fluorine-terminated m-HfO<sub>2</sub>(-111) with a F surface density of 18.3 nm⁻², ligand transfer F* + TiCl4 → Cl* + TiFCl3, which hands Cl to a top Hf atom (originally bonded to 5 F and 3 O; already with 1 Cl in place of as many F), lateral cell area of 1.31 nm² / RPBE//r2SCAN+rVV10 (remark: not checked against measurements; the ligand ends on another atom; the starting surface has a lower form; the surface is metastable, as it has a lower form) / net reaction energy including product desorption, relative to the separated reactants: 0.21 eV / E<sub>des</sub> of the gaseous product: -1.52 eV
methylated amorphous SiO2 (a model of SiOCH), with 2.8 Si-CH3 and 1.4 OH per nm², reaction O-[C4H12NSi]* + Ru(EtCp)(dmpd) → O-Ru(EtCp)* + [C4H12NSi]dmpd (Ru(EtCp)(dmpd) = (2,4-dimethylpentadienyl)(ethylcyclopentadienyl)ruthenium) at a full inhibitor layer of bis(dimethylamino)dimethylsilane (bound by SiMe2(NMe2)2 + H* → SiC4H12N* + C2H7N; 0.7 per nm²), 1.45 nm² cell / ωB97M-V//r2SCAN+rVV10 (remark: not checked against measurements; one patch of a glass that a learned potential made; the slab may have a lower form) / adsorbed-product state energy with respect to the isolated reactants: 0.87 eV / energy of the separated products relative to the separated reactants: 2.84 eV
reaction CH2NH2* → CH2* + NH2* on Mo/Si-terminated tetragonal MoSi2(110) / r2SCAN+rVV10//rev-vdW-DF2 (remark: not checked against measurements) / ΔE<sub>rxn</sub> (species adsorbed separately): -0.88 eV
amorphous Al2O3 with 7.2 OH per nm², reaction [C5H7O2]* + Mo(cht)(CO)3 → [C5H7O2]Mo(cht)(CO)2* + CO (Mo(cht)(CO)3 = tricarbonyl(cycloheptatriene)molybdenum) at a full inhibitor layer of acetylacetone (enol) (bound by Hacac + OH* → C5H7O2* + H2O; 3.6 per nm²), 1.11 nm² cell / optB88-vdW//r2SCAN+rVV10 (remark: not checked against measurements; one patch of a glass that a learned potential made; the separated products may be too high; the slab has a lower form) / energy of the separated products relative to the separated reactants: 1.18 eV